[r²SCAN] RuRh8 (space group I4/mmm): density of states within about 0.2 eV of the Fermi energy = 1.075 states/eV per atom
[PBEsol] Ir2Al3 (space group P63/mmc, No. 194), under an applied pressure of 6 GPa: density of states within about 0.2 eV of the Fermi energy = 0.318 states/eV per atom
[optB88-vdW+SOC] Ti2Co3Al (space group P4/mmm, No. 123): density of states within about 0.2 eV of the Fermi energy = 0.766 states/eV per atom, maximum site-projected spin moment = 0.862 Bohr magnetons, maximum absolute site-resolved orbital moment m_orb = 0.026 Bohr magnetons
[HSE06] Au3TaTe4 (space group P-42m), -1% biaxial strain in the (001) plane: density of states within about 0.2 eV of the Fermi energy = 0.021 states/eV per atom
[PBEsol] CaAg2Ge2 (space group I4/mmm), +3% biaxial strain in the (001) plane: density of states within about 0.2 eV of the Fermi energy = 0.301 states/eV per atom, energy relative to the unstrained structure = 8.993 meV atom⁻¹, average in-plane stress (σxx + σyy)/2 (tensile > 0) = 2.367 GPa
[TPSS] MnP-type VS: density of states within about 0.2 eV of the Fermi energy = 0.894 states/eV per atom
[PBEsol] Ti5Pb (space group Cmmm, No. 65): density of states within about 0.2 eV of the Fermi energy = 1.265 states/eV per atom
[vdW-DF-C09] La2NBr2 (space group P-3m1, No. 164): density of states within about 0.2 eV of the Fermi energy = 0.370 states/eV per atom
[r²SCAN] ScNiGa (space group P-62m), -3% uniaxial strain along [1-100] (remark: doubtful): density of states within about 0.2 eV of the Fermi energy = 0.650 states/eV per atom, energy relative to the unstrained structure = 5.319 meV atom⁻¹
[LAK] ScInCS (space group P2/m, No. 10): density of states within about 0.2 eV of the Fermi energy = 0.081 states/eV per atom
[PBEsol] CsCl-type VRu, under an applied pressure of 12 GPa: density of states within about 0.2 eV of the Fermi energy = 1.494 states/eV per atom, average band velocity magnitude at EF = 3.315 10⁵ m/s
[N12] Zr3AlC (space group Pm-3m, No. 221), under biaxial strain of +0.5% in the (001) plane: density of states within about 0.2 eV of the Fermi energy = 0.427 states/eV per atom, energy relative to the unstrained structure = 0.783 meV atom⁻¹, average in-plane stress (σxx + σyy)/2 (tensile > 0) = 1.675 GPa
[HSE06] NiAu4 (space group Immm), on the lattice of PdAu4: density of states within about 0.2 eV of the Fermi energy = 0.392 states/eV per atom
[HSEsol] NbWAl2Rh2 (space group Imm2), on the lattice of NbWRu2Rh2: density of states within about 0.2 eV of the Fermi energy = 0.652 states/eV per atom
[r²SCAN] SrCaCo4C4 (space group I422), on the lattice of SrCaCo4N4: density of states within about 0.2 eV of the Fermi energy = 0.489 states/eV per atom
[r²SCAN+rVV10] CoNiW2P4 (space group P-3m1, No. 164), [0001], [1-100] shear strain component = +4.5%: density of states within about 0.2 eV of the Fermi energy = 0.308 states/eV per atom
[PBEsol] HfO (space group I41md, No. 109): density of states within about 0.2 eV of the Fermi energy = 0.198 states/eV per atom, average band velocity magnitude at EF = 2.360 10⁵ m/s
[HSE06] NiSi (space group Pmmn, No. 59), [010], [100] shear strain component = +1.8%: density of states within about 0.2 eV of the Fermi energy = 0.186 states/eV per atom, average band velocity magnitude at EF = 8.339 10⁵ m/s
[r²SCAN] Pt2NiSi2 (space group P3m1): density of states within about 0.2 eV of the Fermi energy = 0.611 states/eV per atom
[SCAN+rVV10] AuCuFe2O4 (space group P-6m2, No. 187), +2.4% biaxial strain in (0001), no Poisson relaxation: density of states within about 0.2 eV of the Fermi energy = 0.368 states/eV per atom, DOS spin polarization near EF = -69.47 %, maximum site-projected spin moment = 4.112 Bohr magnetons, energy relative to the unstrained structure = 9.975 meV atom⁻¹, average in-plane stress (σxx + σyy)/2 (tensile > 0) = 6.418 GPa
[OFR2] Cr2B3 (space group Cmcm, No. 63), [100], [001] shear strain component = +3.6%: density of states within about 0.2 eV of the Fermi energy = 0.623 states/eV per atom
[SCAN] RuSi2 (space group P4/mmm, No. 123): density of states within about 0.2 eV of the Fermi energy = 0.245 states/eV per atom, average band velocity magnitude at EF = 4.342 10⁵ m/s
[LDA (VWN)] Ti3Ru2Cu (space group P4/mmm, No. 123), +2.4% [001] uniaxial strain: density of states within about 0.2 eV of the Fermi energy = 0.717 states/eV per atom
[PBEsol] In2CoSn (space group F-43m): density of states within about 0.2 eV of the Fermi energy = 0.991 states/eV per atom, average band velocity magnitude at EF = 4.001 10⁵ m/s